Computed values

1. PbSnMgTe3 (space group C2): r²SCAN median optical transition energy 2.459 eV
2. CuHg2AlTe4 (space group Pmn21), -1% uniaxial strain along [100]: r²SCAN median optical transition energy 3.522 eV, strain energy E_s 0.534 meV atom⁻¹, uniaxial stress (+ tensile, − compressive) -0.524 GPa
3. Ba2CdSe2F2 (space group P-4m2), applied [100]–[001] shear of +2.4%: HSE06+BSE median optical transition energy 6.056 eV
4. B3N2P (space group Fmm2), under an applied pressure of 1 GPa: rev-vdW-DF2 median optical transition energy 4.160 eV
5. CaMgGe (space group P-62m), +1.6% axial strain in the [0001] direction: r²SCAN median optical transition energy 2.299 eV, strain energy E_s 1.675 meV atom⁻¹, uniaxial stress (+ tensile, − compressive) 1.531 GPa
6. columbite-type SnO2, uniaxial ε_[001] = +2.4%, ε_⊥ = 0: TASK median optical transition energy 10.93 eV
7. hexagonal MoSi2, -1.5% axial strain in the [11-20] direction: TPSS median optical transition energy 3.112 eV, strain energy E_s 3.965 meV atom⁻¹, uniaxial stress (+ tensile, − compressive) -6.387 GPa
8. WO3 (space group P6322), same cell size and shape as TeO3: HSE06+BSE median optical transition energy 4.591 eV
9. TeO2 (space group P42/mbc): rev-vdW-DF2 median optical transition energy 5.804 eV
10. Na2CdBr4 (space group Cmmm), -1.5% axial strain in the [001] direction: mTASK median optical transition energy 11.85 eV
11. Al2Ga2P3As (space group P3m1): GGA-PBEsol median optical transition energy 4.362 eV
12. ZrSeTe (space group I212121), +1% axial strain in the [010] direction: GGA-PBEsol median optical transition energy 3.209 eV, strain energy E_s 0.171 meV atom⁻¹, uniaxial stress (+ tensile, − compressive) 0.169 GPa
13. α-V2O5 (space group Pmmn): r²SCAN median optical transition energy 5.909 eV
14. Pb3CdSe4 (space group Amm2), under an applied pressure of 4 GPa: rev-vdW-DF2 median optical transition energy 2.500 eV
15. Al5P2As3 (space group I-4m2), at 2 GPa: HLE17 median optical transition energy 5.401 eV
16. Pb2ZnWO6 (space group I4/m): r²SCAN median optical transition energy 6.026 eV